Computed values

luzonite Ga3AlAs4 in P-43m, Si on As's site, an ordered alloy by HSE06 => Si–Ga nearest-neighbour bond length for charge 0 2.39 Å, off-centre displacement of the Si atom at charge 0 0.07 Å